Computed values

r2SCAN+rVV10 predicts that a Re(0001) coating on tetragonal zirconia-structured HfO2(101) has an interface spacing of 1.65 Å. r2SCAN+rVV10 predicts that a Rh(111) coating on WB(110) has an interface spacing of 1.68 Å. r2SCAN+rVV10 predicts that Ag(001) on Ca-ended CaSnO3(010) (orthorhombic perovskite structure) has an interface spacing of 2.51 Å. r2SCAN+rVV10 gives a Nb(110) coating on MoB(110) an interface spacing of 1.71 Å. r2SCAN+rVV10 predicts that a Nb(110) coating on baddeleyite-structured ZrO2(111) has an interface spacing of 1.33 Å. r2SCAN+rVV10 predicts that a Co(0001) coating on Ni2Si(101) has an interface spacing of 1.76 Å. r2SCAN+rVV10 predicts that a Ba(110) coating on KBr(110) has an interface spacing of 3.06 Å. r2SCAN+rVV10 predicts that Pb(111) on LaScO3(100) (orthorhombic perovskite structure) has an interface spacing of 2.41 Å. r2SCAN+rVV10 gives a V(110) coating on Mg-terminated KMgF3(001) an interface spacing of 2.35 Å. r2SCAN+rVV10 predicts that a Rh(111) coating on Ni2Si(210) has an interface spacing of 1.76 Å. r2SCAN+rVV10 gives an Al(001) coating on WO3(001) an interface spacing of 1.06 Å. r2SCAN+rVV10 predicts that a Pd(001) coating on tetragonal zirconia-structured ZrO2(101) has an interface spacing of 1.73 Å. r2SCAN+rVV10 predicts that a Ga(010) coating on polar orthorhombic hafnia-structured HfO2(110) has an interface spacing of 1.98 Å. r2SCAN+rVV10 gives a Ni(111) coating on Hf-terminated SrHfO3(010) an interface spacing of 2.04 Å. r2SCAN+rVV10 gives Ni(111) on Sr-ended SrZrO3(010) (orthorhombic perovskite structure) an interface spacing of 2.35 Å. r2SCAN+rVV10 predicts that Pt(111) on ThO2(111) (fluorite structure) has an interface spacing of 2.35 Å. r2SCAN+rVV10 predicts that a Ti(0001) coating on IrO2(110) has an interface spacing of 0.83 Å. r2SCAN+rVV10 predicts that Ni(001) on ReO3(110) (rhenium trioxide structure) has an interface spacing of 1.45 Å. r2SCAN+rVV10 predicts that a Cu(001) coating on TiO2-terminated SrTiO3(001) has an interface spacing of 2.09 Å. r2SCAN+rVV10 predicts that a K(110) coating on polar orthorhombic hafnia-structured ZrO2(210) has an interface spacing of 1.63 Å. r2SCAN+rVV10 predicts that Pd(111) on TaN(110) (rock salt structure) has an interface spacing of 1.96 Å. r2SCAN+rVV10 gives a Sc(0001) coating on Pd2Si(11−21) an interface spacing of 2.01 Å. r2SCAN+rVV10 predicts that Cu3Au(111) on AlF3(11−20) (rhombohedral trifluoride structure) has an interface spacing of 2.47 Å.